crystal, space group, system, functional, remark, result
HfZrO4, #7, "Cr_Hf center, polar orthorhombic phase, Hf and Zr in alternate (001) planes, charge -1, spin 3/2, about C1 symmetry, nucleus: O with 1 Cr at 2.10 Å, 2 Zr at 2.13 to 2.30 Å and 1 Hf at 2.24 Å, 2.1 Å from the atom with the most spin", PBEsol on HSE06 geometries, -, ¹⁷O A_iso 2.33 MHz; ¹⁷O dipolar hyperfine coupling T (A∥ = a_iso + 2T) 1.08 MHz; net unpaired spin inside the atomic Voronoi polyhedron 0.011 electrons
β-Ga2O3, C2/m, "vacancy of Ga, charge +1, spin 1, on the Ga site with 4 O at a mean 1.84 Å, about C1 symmetry, nucleus: O with 1 O at 1.31 Å and 1 Ga at 2.17 Å, 6.62 Å from the atom with the most spin", PBEsol on HSE06 geometries, "a lower, rearranged state exists; the state is in doubt", ¹⁷O A_iso -11.8 MHz; ¹⁷O dipolar hyperfine coupling T (A∥ = a_iso + 2T) -44.0 MHz; ¹⁷O quadrupolar coupling constant C_Q 14.3 MHz; net unpaired spin inside the atomic Voronoi polyhedron 0.528 electrons
zircon-type HfSiO4, -, "nearest-neighbor V_O–La_Hf pair, charge -2, spin 1/2, about Cs symmetry, nucleus: O with 1 Si at 1.70 Å and 2 Hf at 2.09 to 2.28 Å, 2.28 Å from the atom with the most spin", PBEsol on HSE06 geometries, -, ¹⁷O A_iso 8.59 MHz; ¹⁷O dipolar hyperfine coupling T (A∥ = a_iso + 2T) 0.59 MHz; ¹⁷O quadrupolar coupling constant C_Q -2.08 MHz; net unpaired spin inside the atomic Voronoi polyhedron 0.008 electrons
alpha-Al2O3, -, "Mn_Al center, charge 0, spin 2, about C1 symmetry, nucleus: O with 3 Al at 1.83 to 1.96 Å and 1 Mn at 2.08 Å, 2.08 Å from the atom with the most spin", hybrid DFT (HSE06), -, ¹⁷O A_iso -10.2 MHz; ¹⁷O dipolar hyperfine coupling T (A∥ = a_iso + 2T) -1.92 MHz; ¹⁷O quadrupolar coupling constant C_Q 2.30 MHz; asymmetry parameter η 0.48; net unpaired spin inside the atomic Voronoi polyhedron 0.051 electrons; s-orbital spin population in the atom's PAW sphere 0.005 electrons
quartz (SiO2), #154, "nearest-neighbor Na_i–Sn_Si pair, charge 0, spin 1/2, about C1 symmetry, nucleus: O with 2 Si at 1.61 to 1.62 Å, 3.46 Å from the atom with the most spin", PBEsol on HSE06 geometries, -, ¹⁷O A_iso -13.8 MHz; ¹⁷O dipolar hyperfine coupling T (A∥ = a_iso + 2T) -1.60 MHz; ¹⁷O quadrupolar coupling constant C_Q -5.15 MHz; net unpaired spin inside the atomic Voronoi polyhedron 0.031 electrons
monoclinic HfO2, -, "nearest-neighbor La_Hf–C_O pair, charge 0, spin 1/2, on the O site with 4 Hf at a mean 2.20 Å, about C1 symmetry, nucleus: O with 4 Hf at 2.20 to 2.22 Å, 2.7 Å from the atom with the most spin", r2SCAN on HSE06 geometries, in a test radical the isotropic part was over 25% off the all-electron value, ¹⁷O A_iso -6.21 MHz; ¹⁷O dipolar hyperfine coupling T (A∥ = a_iso + 2T) -2.51 MHz
InGaZnO4, P2/m, "Li on Zn's site next to W on In's site, Ga and Zn ordered in rows, charge 0, spin 1, on the In site with 6 O at a mean 2.19 Å, about C1 symmetry, nucleus: O with 1 W at 1.98 Å, 1 Li at 2.05 Å and 2 In at 2.17 to 2.21 Å, 1.98 Å from the atom with the most spin", PBEsol on HSE06 geometries, sensitive to the k-mesh, ¹⁷O A_iso -6.75 MHz; ¹⁷O dipolar hyperfine coupling T (A∥ = a_iso + 2T) -2.75 MHz; ¹⁷O quadrupolar coupling constant C_Q 2.22 MHz; net unpaired spin inside the atomic Voronoi polyhedron 0.048 electrons
cubic Y2O3, #206, "nearest-neighbor Ge_Y–Ge_Y pair, charge +1, spin 1/2, on the Y site with 6 O at a mean 2.28 Å and the Y site with 6 O at a mean 2.28 Å, about C1 symmetry, nucleus: O with 1 Ge at 1.89 Å and 3 Y at 2.37 to 2.47 Å, 1.89 Å from the atom with the most spin", r2SCAN on HSE06 geometries, this charge is never the stable one; in a test radical the isotropic part was over 25% off the all-electron value, ¹⁷O A_iso -65.5 MHz; ¹⁷O dipolar hyperfine coupling T (A∥ = a_iso + 2T) -16.6 MHz
B4 ZnO, -, "nearest-neighbor V_Zn–Ag_Zn pair, charge -2, spin 1/2, about Cs symmetry, nucleus: O with 2 Zn at 1.89 Å and 1 Ag at 1.97 Å, 1.97 Å from the atom with the most spin", hybrid DFT (HSE06), -, ¹⁷O A_iso -28.8 MHz; ¹⁷O dipolar hyperfine coupling T (A∥ = a_iso + 2T) -43.7 MHz; net unpaired spin inside the atomic Voronoi polyhedron 0.269 electrons; s-orbital spin population in the atom's PAW sphere 0.005 electrons; p-orbital spin population in the atom's PAW sphere 0.226 electrons
baddeleyite (ZrO2), -, "W_Zr center, charge +1, spin 1/2, about C1 symmetry, nucleus: O with 1 W at 2.04 Å and 3 Zr at 2.19 to 2.33 Å, 2.04 Å from the atom with the most spin", PBEsol on HSE06 geometries, -, ¹⁷O A_iso 1.48 MHz; ¹⁷O dipolar hyperfine coupling T (A∥ = a_iso + 2T) -2.99 MHz; ¹⁷O quadrupolar coupling constant C_Q -2.09 MHz; net unpaired spin inside the atomic Voronoi polyhedron 0.026 electrons
rock-salt MgO, -, "nearest-neighbor Ti_Mg–Na_Mg pair, charge 0, spin 1/2, about Cs symmetry, nucleus: O with 1 Ti at 2.07 Å and 5 Mg at 2.12 to 2.18 Å, 2.07 Å from the atom with the most spin", PBEsol on HSE06 geometries, -, ¹⁷O A_iso 1.51 MHz; ¹⁷O dipolar hyperfine coupling T (A∥ = a_iso + 2T) 0.43 MHz; ¹⁷O quadrupolar coupling constant C_Q -0.37 MHz; net unpaired spin inside the atomic Voronoi polyhedron 0.000 electrons
cassiterite (SnO2), -, "Ir_Sn center, charge +2, spin 1/2, about D2h symmetry, nucleus: O with 3 Sn at 2.05 to 2.08 Å, 3.8 Å from the atom with the most spin, mean of 4 alike", PBEsol on HSE06 geometries, -, ¹⁷O A_iso -3.61 MHz; ¹⁷O dipolar hyperfine coupling T (A∥ = a_iso + 2T) -1.51 MHz; ¹⁷O quadrupolar coupling constant C_Q 6.56 MHz; net unpaired spin inside the atomic Voronoi polyhedron 0.009 electrons
bixbyite In2O3, #206, "Rh_In center, charge +2, spin 1, on the In site with 6 O at a mean 2.18 Å, about Ci symmetry, nucleus: O with 1 Rh at 2.02 Å and 3 In at 2.22 to 2.28 Å, 2.02 Å from the atom with the most spin, mean of 2 alike", PBEsol on HSE06 geometries, -, ¹⁷O A_iso -0.49 MHz; ¹⁷O dipolar hyperfine coupling T (A∥ = a_iso + 2T) -2.38 MHz; ¹⁷O quadrupolar coupling constant C_Q -4.68 MHz; net unpaired spin inside the atomic Voronoi polyhedron 0.021 electrons
ZrSiO4, I41/amd, "La on Zr's site next to a vacancy of O, charge 0, spin 1/2, about Cs symmetry, nucleus: O with 1 Si at 1.61 Å, 1 Zr at 2.18 Å and 1 La at 2.31 Å, 5.7 Å from the atom with the most spin", r2SCAN on HSE06 geometries, this charge is never the stable one; in a test radical the isotropic part was over 25% off the all-electron value, ¹⁷O A_iso -6.66 MHz; ¹⁷O dipolar hyperfine coupling T (A∥ = a_iso + 2T) -0.81 MHz
rutile (TiO2), -, "Pt_Ti center, charge +2, spin 1, about C1 symmetry, nucleus: O with 1 Pt at 1.91 Å and 2 Ti at 2.14 to 2.16 Å, with the most spin, mean of 2 alike", r2SCAN on HSE06 geometries, in a test radical the isotropic part was over 25% off the all-electron value, ¹⁷O A_iso -28.7 MHz; ¹⁷O dipolar hyperfine coupling T (A∥ = a_iso + 2T) -36.0 MHz
tetragonal SrTiO3, I4/mcm, "Ir on Ti's site, charge +1, spin 1, about C1 symmetry, nucleus: O with 1 Ti at 1.94 Å, 1 Ir at 1.98 Å and 2 Sr at 2.68 to 2.69 Å, 1.98 Å from the atom with the most spin", hybrid DFT (HSE06), some of the distortion may be the host's own, ¹⁷O A_iso -0.90 MHz; ¹⁷O dipolar hyperfine coupling T (A∥ = a_iso + 2T) -4.01 MHz; ¹⁷O quadrupolar coupling constant C_Q -5.61 MHz; asymmetry parameter η 0.23; net unpaired spin inside the atomic Voronoi polyhedron 0.045 electrons; p-orbital spin population in the atom's PAW sphere 0.030 electrons